First-principles data

orthorhombic In3Au2Ca (space group No. 26) / DFT-r2SCAN / reflectance at a wavelength of 450 nm 67 % / reflectance at a wavelength of 550 nm 69 % / reflectance at a wavelength of 633 nm 73 % / reflectance at a wavelength of 650 nm 73 %
monoclinic Pd8Sb2Se (space group No. 12) / DFT-r2SCAN / reflectance at a wavelength of 450 nm 46 % / reflectance at a wavelength of 550 nm 49 % / reflectance at a wavelength of 633 nm 52 % / reflectance at a wavelength of 650 nm 53 %
SnTe (space group Cmcm) / r2SCAN+rVV10 / reflectance at a wavelength of 450 nm 68 % / reflectance at a wavelength of 550 nm 65 % / reflectance at a wavelength of 633 nm 64 % / reflectance at a wavelength of 650 nm 63 %
TaNbMo6 (space group P4/mmm) / DFT-r2SCAN / reflectance at a wavelength of 450 nm 61 % / reflectance at a wavelength of 550 nm 58 % / reflectance at a wavelength of 633 nm 59 % / reflectance at a wavelength of 650 nm 60 %
Hf2ZrNi2Pd2P4 (space group Pm) / DFT-r2SCAN / reflectance at a wavelength of 450 nm 46 % / reflectance at a wavelength of 550 nm 48 % / reflectance at a wavelength of 633 nm 51 % / reflectance at a wavelength of 650 nm 51 %
Sc4PdCu2In (space group R-3m) / DFT-r2SCAN / reflectance at a wavelength of 450 nm 39 % / reflectance at a wavelength of 550 nm 41 % / reflectance at a wavelength of 633 nm 43 % / reflectance at a wavelength of 650 nm 44 %
BaLaCu2Ge2 (space group P-3m1) / DFT-r2SCAN / reflectance at a wavelength of 450 nm 32 % / reflectance at a wavelength of 550 nm 32 % / reflectance at a wavelength of 633 nm 53 % / reflectance at a wavelength of 650 nm 56 %
hexagonal SnAgY (space group No. 186) / DFT-r2SCAN / reflectance at a wavelength of 450 nm 47 % / reflectance at a wavelength of 550 nm 56 % / reflectance at a wavelength of 633 nm 59 % / reflectance at a wavelength of 650 nm 58 %
hexagonal GaNbTiN (space group No. 187) / DFT-r2SCAN / reflectance at a wavelength of 450 nm 54 % / reflectance at a wavelength of 550 nm 56 % / reflectance at a wavelength of 633 nm 48 % / reflectance at a wavelength of 650 nm 48 %
tetragonal PdMnSc2 (space group No. 123) / DFT-r2SCAN / reflectance at a wavelength of 450 nm 34 % / reflectance at a wavelength of 550 nm 42 % / reflectance at a wavelength of 633 nm 58 % / reflectance at a wavelength of 650 nm 59 %
SrPdCuAl (space group R3m) / DFT-r2SCAN / reflectance at a wavelength of 450 nm 52 % / reflectance at a wavelength of 550 nm 62 % / reflectance at a wavelength of 633 nm 69 % / reflectance at a wavelength of 650 nm 70 %
PdCu2Au2 (space group Cmc21) / DFT-r2SCAN / reflectance at a wavelength of 450 nm 54 % / reflectance at a wavelength of 550 nm 60 % / reflectance at a wavelength of 633 nm 63 % / reflectance at a wavelength of 650 nm 63 %